First-principles data

| Compound | Symmetry | System | Functional | Remark | Result | expt. |
|---|---|---|---|---|---|---|
| Zn2In2As2SeS | Pm | +3.38% shear strain between [100] and [010] | DFT-HSE06 | - | onset of strong absorption (10 per μm) 2.725 eV; reflectance at 589 nm 25.88 %; refractive index at 589 nm 3.058; extinction coefficient at 589 nm 0.185; refractive index at 193 nm 1.944; extinction coefficient at 193 nm 2.337 | - |
| MgZnGa2Al2O8 | Imm2 | -1.5% biaxial strain in the (001) plane, other dimensions held | DFT-HSE06 | - | onset of strong absorption (10 per μm) 6.573 eV; reflectance at 589 nm 7.088 %; refractive index at 589 nm 1.726; extinction coefficient at 589 nm 0.000; refractive index at 193 nm 1.953; extinction coefficient at 193 nm 0.132 | - |
| InZnI3 | C2/m | - | r2SCAN+rVV10 | - | onset of strong absorption (10 per μm) 3.367 eV; reflectance at 589 nm 18.14 %; refractive index at 589 nm 2.484; extinction coefficient at 589 nm 0.000; refractive index at 193 nm 1.591; extinction coefficient at 193 nm 1.290 | - |
| Ba2Sr4TiO8 | I4/mmm | - | LAK | - | onset of strong absorption (10 per μm) 3.691 eV; reflectance at 589 nm 11.82 %; refractive index at 589 nm 2.048; extinction coefficient at 589 nm 0.000; refractive index at 193 nm 1.898; extinction coefficient at 193 nm 0.580 | - |
| In4AlP4Sb | Imm2 | at 2 GPa | DFT-PBEsol | - | onset of strong absorption (10 per μm) 2.010 eV; reflectance at 589 nm 36.81 %; refractive index at 589 nm 4.007; refractive index at 193 nm 1.046; extinction coefficient at 193 nm 2.408 | - |
| 4H-SnS2 | P63mc | - | DD-RSH-CAM | - | onset of strong absorption (10 per μm) 3.341 eV; reflectance at 589 nm 21.53 %; refractive index at 589 nm 2.731; extinction coefficient at 589 nm 0.000; refractive index at 193 nm 3.093; extinction coefficient at 193 nm 1.814 | SnS2 (P-3m1): refractive index = 2.85 (at 589 nm, middle principal value) |
| CaBi2TiO6 | R3 | - | QSGW | - | onset of strong absorption (10 per μm) 4.839 eV; reflectance at 589 nm 15.38 %; refractive index at 589 nm 2.291; extinction coefficient at 589 nm 0.000; refractive index at 193 nm 2.896; extinction coefficient at 193 nm 1.523 | - |
| Sr2SeI2 | P-3m1 | - | DFT (LDA) | - | onset of strong absorption (10 per μm) 3.374 eV; reflectance at 589 nm 16.01 %; refractive index at 589 nm 2.334; extinction coefficient at 589 nm 0.000; refractive index at 193 nm 2.063; extinction coefficient at 193 nm 1.523 | - |
| SnSi5N8 | Pm | +6.75% shear strain between [010] and [001] | DD-RSH-CAM | doubtful: differences from other cells or methods may come from unequal k-meshes, smearings or other settings | onset of strong absorption (10 per μm) 6.419 eV | - |
| BaBi2PdO5 | P4/mbm | - | Hartree-Fock | - | onset of strong absorption (10 per μm) 10.56 eV; reflectance at 589 nm 10.14 %; refractive index at 589 nm 1.935; extinction coefficient at 589 nm 0.000; refractive index at 193 nm 2.076; extinction coefficient at 193 nm 0.000 | - |
| orthorhombic germanium monosulfide | - | - | HLE16 | - | onset of strong absorption (10 per μm) 2.480 eV; reflectance at 589 nm 31.64 %; refractive index at 589 nm 3.572; refractive index at 193 nm 1.596; extinction coefficient at 193 nm 2.597 | refractive index = 3.5 (single crystal, 298 K, zero-frequency limit, electronic part only) |
| MoSbF6 | R-3 | - | DFT-HSE06 | - | onset of strong absorption (10 per μm) 5.723 eV; reflectance at 589 nm 6.862 %; refractive index at 589 nm 1.710; extinction coefficient at 589 nm 0.000; refractive index at 193 nm 1.925; extinction coefficient at 193 nm 0.964 | - |